Simulation summary

When MgCd2ZnCo2O6 in Cm is calculated with GGA-PBE, the average distance between Zn and its 4 nearest neighbours is 2.023 Å and the average distance between Co and its 4 nearest neighbours is 1.979 Å.
We ran r²SCAN on Zn2CdSSe2 in P1 and found that its average distance between Zn and its 4 nearest neighbours is 2.426 Å.
When ZnCaCd2Mg2O6 in Cm is calculated with r²SCAN, the average distance between Zn and its 4 nearest neighbours is 2.011 Å and the average distance between Ca and its 4 nearest neighbours is 2.203 Å.
When ZnMgCl4 in Pc is calculated with r²SCAN, the average distance between Zn and its 4 nearest neighbours is 2.274 Å and the average distance between Mg and its 4 nearest neighbours is 2.347 Å.
When Cd3ZnS2Se2 in Pm is calculated with GGA-PBE, the average distance between Zn and its 4 nearest neighbours is 2.467 Å and the average distance between Cd and its 4 nearest neighbours is 2.618 Å.
We ran GGA-PBE on Zn5S3Se2 in Cm and found that its average distance between Zn and its 4 nearest neighbours is 2.408 Å.
We ran GGA-PBEsol on SnZnO2 in Cm and found that its average distance between Zn and its 4 nearest neighbours is 2.077 Å.
When ZnMgGeSiN4 in P1 is calculated with GGA-PBE, the average distance between Zn and its 4 nearest neighbours is 2.077 Å.
When Zn8S4Se3Te in Pm is calculated with GGA-PBE, the average distance between Zn and its 4 nearest neighbours is 2.448 Å.
When CoZn2Cd2MgO6 in Cm is calculated with GGA-PBE, the average distance between Zn and its 4 nearest neighbours is 2.019 Å and the average distance between Co and its 4 nearest neighbours is 1.974 Å.
When HgZn5S6 in Pm is calculated with GGA-PBEsol, the average distance between Zn and its 4 nearest neighbours is 2.332 Å.
We ran GGA-PBE on CuZn2CdMg2O6 in Cm and found that its average distance between Zn and its 4 nearest neighbours is 2.010 Å and its average distance between Cu and its 4 nearest neighbours is 1.998 Å.
We ran GGA-PBEsol on Hg2ZnS2Se in P1 and found that its average distance between Zn and its 4 nearest neighbours is 2.373 Å.
When CdZnMgO3 in Cm is calculated with LDA, the average distance between Zn and its 4 nearest neighbours is 1.959 Å and the average distance between Cd and its 4 nearest neighbours is 2.171 Å.
When Cd4ZnMgO6 in C2 is calculated with GGA-PBEsol, the average distance between Zn and its 4 nearest neighbours is 1.984 Å and the average distance between Cd and its 4 nearest neighbours is 2.195 Å.
We ran GGA-PBEsol on CdZnSeS in Pm and found that its average distance between Zn and its 4 nearest neighbours is 2.394 Å and its average distance between Cd and its 4 nearest neighbours is 2.574 Å.